Computed values

brookite TiO2 [Pbca]; DFT (LDA); hole mass (harmonic mean over directions): 1.446 m_e; vs observed: TiO2 (anatase, I41/amd): hole mass = 0.8 m_e (298 K)
NaAlCr2O8 [C2/m]; DFT (r2SCAN) (remark: doubtful); hole mass (harmonic mean over directions): 1.913 m_e
C5H9NSe3S [P1]; MVS (remark: doubtful); hole mass (harmonic mean over directions): 7.972 m_e
CsKCa2P2 [P4mm]; DFT (LDA); hole mass (harmonic mean over directions): 0.735 m_e
Cs2KHSe2O8 [C2/m]; r²SCAN+D3(BJ)-ATM (remark: doubtful); hole mass (harmonic mean over directions): 5.472 m_e
BaSrZr2As4O16 [C2/m], shear strain of +3.6% between the [010] and [001] directions; DFT (r2SCAN) (remark: doubtful); hole mass (harmonic mean over directions): 4.163 m_e
P3Cl14Br [I4/m], -3% uniaxial strain along [110], other dimensions held; DFT (PBEsol) (remark: doubtful); hole mass (harmonic mean over directions): 2.416 m_e
Si2CN4 [Aea2], (010) plane strained biaxially by -1.5%; GLLB-SC (remark: doubtful); hole mass (harmonic mean over directions): 2.940 m_e
NaZnF3 [R3c]; BLYP+U (remark: doubtful); hole mass (harmonic mean over directions): 1.922 m_e
β-NaFeO2-type ZnGeN2, uniaxial strain ε = +2.25% along [100]; DFT (PBEsol); hole mass (harmonic mean over directions): 0.514 m_e; energy relative to the unstrained cell: 4.438 meV/atom; uniaxial stress, positive in tension: 5.891 GPa
C2H6Se2 [P212121]; rVV10; hole mass (harmonic mean over directions): 1.867 m_e
gamma-TeO2, shear strain of +6.75% between the [010] and [100] directions; DFT (LDA); hole mass (harmonic mean over directions): 3.483 m_e
CsPO2 [P3121]; DFT (r2SCAN); hole mass (harmonic mean over directions): 1.364 m_e; shear modulus (Hill average): 9.08 GPa; Young's modulus (Hill average): 22.73 GPa; elastic constant C11: 28.32 GPa; elastic constant C12: 9.42 GPa
Al8PAs5Sb2 [R3m], (11-20) plane strained biaxially by +1%; DFT (r2SCAN); hole mass (harmonic mean over directions): 0.286 m_e; energy relative to the unstrained cell: 2.261 meV/atom; mean in-plane stress, positive in tension: 1.495 GPa
Sr2Al2O5 [Immm]; DFT (PBEsol) (remark: doubtful); hole mass (harmonic mean over directions): 1.657 m_e
Li2RaGeSe4 [I-42m], uniaxial [100] strain of -2.4%, laterally clamped; DFT (PBEsol); hole mass (harmonic mean over directions): 0.757 m_e; energy relative to the unstrained cell: 3.183 meV/atom; uniaxial stress, positive in tension: -1.604 GPa
Lu3FeO6 [Cmc21]; DFT (PBEsol); hole mass (harmonic mean over directions): 2.058 m_e; largest spin moment on one atom: 3.770 μB; median energy of the optical transitions: 7.773 eV
KLaTi2O6 [Amm2], keeping the KLaZr2O6 lattice; DFT (PBEsol); hole mass (harmonic mean over directions): 1.429 m_e
MgB4 [Pnma], -1.2% biaxial strain in the (100) plane; SCAN+rVV10; hole mass (harmonic mean over directions): 0.223 m_e
MgIn2SiO6 [R-3], keeping the MgY2SiO6 lattice; TASK; hole mass (harmonic mean over directions): 2.004 m_e
C11H8BrN3O [P-1], pressurized to 3 GPa; rVV10; hole mass (harmonic mean over directions): 1.839 m_e
CaMgTi2O6 [Pmn21]; DFT (PBEsol); hole mass (harmonic mean over directions): 0.795 m_e
CsBrCl2 [P63/mmc], (0001) plane strained biaxially by +3%; vdW-DF (remark: doubtful); hole mass (harmonic mean over directions): 2.360 m_e
2H-SrNiO3, (11-20) plane strained biaxially by +1.6%; DFT (PBEsol) (remark: doubtful); hole mass (harmonic mean over directions): 3.338 m_e
CdPb2ZnO4 [Imm2]; DFT (LDA) (remark: doubtful); hole mass (harmonic mean over directions): 1.388 m_e
Li3AsS3Te [R3m]; DFT (r2SCAN); hole mass (harmonic mean over directions): 1.754 m_e
LaGdH2I4 [C2/m]; HSE06+D3(BJ); hole mass (harmonic mean over directions): 1.163 m_e; largest spin moment on one atom: 6.973 μB
YBiO4 [I41/amd], (001) plane strained biaxially by -0.8%; DFT (PBEsol) (remark: doubtful); hole mass (harmonic mean over directions): 1.125 m_e
Al4NP2As [Pmm2]; DFT (r2SCAN) (remark: doubtful); hole mass (harmonic mean over directions): 0.394 m_e
Sr2SiPtO6 [I4/m]; DFT (PBEsol) (remark: doubtful); hole mass (harmonic mean over directions): 1.490 m_e
TlCaSbCl6 [P312]; DFT (r2SCAN); hole mass (harmonic mean over directions): 1.525 m_e
Cl [Cmce], pressurized to 6 GPa; DFT (r2SCAN) (remark: doubtful); hole mass (harmonic mean over directions): 0.968 m_e